With r2SCAN meta-GGA, we obtain for SrScBS₄ [P2₁/m, No. 11] a dE_g/dP of -24.9 meV/GPa, a calculated V(dE_g/dV) of 1.37 eV, a calculated derivative of the smallest direct gap with respect to ln V of 0.08 eV and a bulk modulus under hydrostatic loading of 55.1 GPa.
With r2SCAN meta-GGA, we obtain for SrNi₂GeN [Cmcm, No. 63] an electron occupation of the 2p subshell per nitrogen atom of 4.4 and an occupied N 2p band centre relative to EF of -3.83 eV.
With r2SCAN meta-GGA, we obtain for Au₁₀Zn₆Ga [P3̄1m, No. 162] an unscreened Drude plasma frequency ħω_p of 6.65 eV, an unscreened plasma energy (minimum over polarisation directions) of 6.52 eV, a plasmonic quality factor −ε1/ε2 at 633 nm of 1.1, a fraction of incident sunlight absorbed by an opaque specimen of 21 %, a visible transmittance T_vis at a film thickness of 10 nm of 26 % and a spectral width of the indefinite-permittivity range of 0.00 eV.
With r2SCAN meta-GGA, we obtain for YPbSn [Cmcm, No. 63] a density of electronic states at εF of 0.42 per eV per atom.
With r2SCAN meta-GGA, we obtain for Na2MnRh2Se6 [C2/m] an electric field gradient (EFG) Vzz at sodium nuclei of -0.31 ×10²¹ V/m², an asymmetry parameter of the electric field gradient at Na of 0.18, a magnitude of the Na quadrupole coupling constant of 0.790 MHz, a Na NQR frequency ν_NQR (highest line) of 0.397 MHz, an electric field gradient (EFG) Vzz at manganese nuclei of 1.80 ×10²¹ V/m² and an asymmetry parameter of the electric field gradient at Mn of 0.93.
Calculations on CsK₃Zn₂H₈ [P3̄m1, No. 164] with r2SCAN meta-GGA yield an energy separation between the two highest valence bands of 0.11 eV.
With HSE06 hybrid DFT, we obtain for eitelite Na₂Mg(CO₃)₂ a calculated smallest direct gap of 6.68 eV and a bandgap calculated with spin–orbit coupling (SOC) of 6.58 eV.
Calculations on Ba2GdMoO6 [C2/m] with r2SCAN+U yield a shear modulus G of 64.8 GPa, an E of 168 GPa, a Poisson's ratio of 0.30, a ρ of 6.83 g/cm3, a bulk modulus under hydrostatic loading of 139 GPa and an AU of 0.62.
With r2SCAN+rVV10, we obtain for Ba₂Ag₄GeBi₃ [P4̄m2, No. 115] a CIELAB lightness of 70, a CIE a* of -2, a CIELAB b* of -3 and a chroma C* of 4.
Calculations on NbW7 [P4/mmm] with r2SCAN meta-GGA yield an average net Bader charge per Nb atom of 0.83 e and an average net Bader charge per W atom of -0.12 e.
With r2SCAN+rVV10, we obtain for Li₂ScPuTe₄ [P2/m, No. 10] a largest spin magnetic moment in an atom-centered sphere of 4.94 μB.
Calculations on C18H14CuN8O8S2 [P-1] with r2SCAN+rVV10 yield an on-site magnetic moment m_Cu of 0.66 μB.